When a sheet of MnPt3O8 is calculated with r2SCAN, the ionization potential (IP) is 7.47 eV.
We ran HSE12 on a slab model of the (001) surface of ZnWO4 (~8 Å thick ({101} of the parent tetragonal lattice)) and found that its ionization potential (IP) is 8.53 eV.
When CdTiTeO6 (11-20) [P312, no. 149] (7.7 Å thick film) is calculated with HSEsol, the ionization potential (IP) is 8.48 eV.
When Li2O (001) [P4_2/mnm, no. 136] (10.7 Å thick film) is calculated with HSE06, the ionization potential (IP) is 5.82 eV.
When Cu2ZnBr4 (101) [I-42m, no. 121] (10.0 Å thick film) is calculated with r2SCAN, the ionization potential (IP) is 5.61 eV.
We ran PBEsol on Na2ZrTeO6 (11-20) [R-3, no. 148] (8.3 Å thick film) and found that its ionization potential (IP) is 6.53 eV.
When InAlPSb (11-20) [P3m1, no. 156] (6.3 Å thick film) is calculated with HSE06, the ionization potential (IP) is 5.45 eV.
We ran AM05 on the (010) surface of Tl3SeF [P21/m] (4.2 Å film) and found that its ionization potential (IP) is 3.95 eV.
When Pb4S3Se (010) [P2_1/m, no. 11] (8.4 Å thick film) is calculated with HSE06, the ionization potential (IP) is 4.99 eV.
When a (100) film of SrTeO4 (about 8 Å thick, with Se for the outermost O) is calculated with PBEsol, the ionization potential (IP) is 5.81 eV.
We ran PBEsol on KAu3Sn3 (100) [Pmmn, no. 59] (4.7 Å thick film) (remark: doubtful: the k-points may have missed a band edge, or a crossing of bands) and found that its ionization potential (IP) is 3.58 eV.
We ran PBEsol on neutral As on the S site (As_S) in a sheet of SiAsS (36 atoms per supercell) and found that its ionization potential (IP) is 5.60 eV.
We ran PBEsol on Ge3Si2 (001) [I4_1/amd, no. 141] (H-passivated thin film, t = 13.9 Å) and found that its ionization potential (IP) is 4.65 eV.
We ran PBEsol on a slab model of the (10-10) surface of CdSe (around 11 Å in thickness) and found that its ionization potential (IP) is 5.69 eV.
When the (100) surface of stannite Cu2HgSiTe4 [I-42m] (12.2 Å film) is calculated with HSE06, the ionization potential (IP) is 5.01 eV.
We ran r2SCAN on the (001) surface of beta-BiFeO3 [Pnma] (8.1 Å film) (remark: not the ground state; doubtful) and found that its ionization potential (IP) is 5.22 eV.